First-principles data

Calculations on Ge2 Ir1 Ni3 Si2 (Pm, no. 6) (uniaxially strained by +1.2% along [001]) with DFT-PBEsol yield a density of states within about 0.2 eV of the Fermi level of 0.283 states/eV per atom, an energy relative to the unstrained cell of 0.891 meV/atom and a uniaxial stress, positive in tension of 1.848 GPa.
Calculations on In1 Ni3 (P6_3/mmc, no. 194) (under an applied pressure of 16 GPa) with r²SCAN+rVV10 yield a density of states within about 0.2 eV of the Fermi level of 0.806 states/eV per atom, a spin polarisation near the Fermi level of -64.01 % and a largest spin moment on one atom of 0.305 μB.
Calculations on Co3 Ge1 Si2 Ti3 (P-6, no. 174) (uniaxially strained by -1.5% along [0001]) with DFT-PBEsol yield a density of states within about 0.2 eV of the Fermi level of 0.853 states/eV per atom, an energy relative to the unstrained cell of 1.934 meV/atom and a uniaxial stress, positive in tension of -2.769 GPa.
Calculations on Ni2 Rh5 Ti1 (I4/mmm, no. 139) with DFT-r2SCAN yield a density of states within about 0.2 eV of the Fermi level of 1.243 states/eV per atom.
With DFT (LDA), we obtain for Al1 Ru2 Y3 (P4/mmm, no. 123) (constrained to the Y3Ru2In lattice) a density of states within about 0.2 eV of the Fermi level of 0.546 states/eV per atom.
With LDA (VWN), we obtain for Cu1 In2 Ni2 (P3m1, no. 156) a density of states within about 0.2 eV of the Fermi level of 0.574 states/eV per atom.
With TASK, we obtain for AgSe (I4/m) a density of states within about 0.2 eV of the Fermi level of 0.314 states/eV per atom.
With DFT-r2SCAN, we obtain for Ir2 Rh2 Y3 Zr1 (P4mm, no. 99) a density of states within about 0.2 eV of the Fermi level of 0.462 states/eV per atom.